Computed values

We ran a mean-field microkinetic model on r2SCAN+rVV10//rev-vdW-DF2 (worse than guessing on published processes) on Ir-on-Ir(111) thermal ALD (pulse sequence: Ir(acac)3, O2, NH3) (doses: 10 Pa for 2 s then 100 Pa for 10 s then 100 Pa for 10 s, with 5 s purges, acac: acetylacetonate) (remark: this model missed its lab check; the model has no sink for the precursor's carbon, so any that stays limits growth) and found that its minimum ALD-window substrate temperature (50–400 °C scanned) is 200 °C.